{"compound": "amorphous SiO2 with 4.1×10¹⁴ OH/cm²", "system": "reaction O-H* + SiCl4 → O-SiCl3* + HCl, A = 1.45 nm², P = 10 Pa", "method": "transition-state theory on optB88-vdW//r2SCAN+rVV10", "remark": "r2SCAN+rVV10 missed its lab check on sticking probabilities; one patch of a glass that a learned potential made; the adsorbed and transition states count from slightly different forms of the surface; the slab has a lower form", "log10 of the net rate per site in s⁻¹, ignoring competing reactions (150 °C)": -6.6, "log10 of the net rate per site in s⁻¹, ignoring competing reactions (250 °C)": -5.5, "log10 of the net rate per site in s⁻¹, ignoring competing reactions (350 °C)": -4.6, "log10 of the net rate per site in s⁻¹, ignoring competing reactions (450 °C)": -4.0}
{"compound": "β-Si3N4(0001) surface terminated with 6.0 OH nm⁻² and 6.0 NH nm⁻²", "system": "reaction N-H* + HfCl4 → N-HfCl3* + HCl, A = 1.50 nm², P = 10 Pa", "method": "transition-state theory on optB88-vdW//r2SCAN+rVV10", "remark": "r2SCAN+rVV10 missed its lab check on sticking probabilities; a higher saddle may lie on the way; a lower path may exist; includes a surface proton's move; other bonds change too; the slab has a lower form; with estimated vibrations", "log10 of the net rate per site in s⁻¹, ignoring competing reactions (150 °C)": -17.7, "log10 of the net rate per site in s⁻¹, ignoring competing reactions (250 °C)": -12.2, "log10 of the net rate per site in s⁻¹, ignoring competing reactions (350 °C)": -10.0, "log10 of the net rate per site in s⁻¹, ignoring competing reactions (450 °C)": -8.7}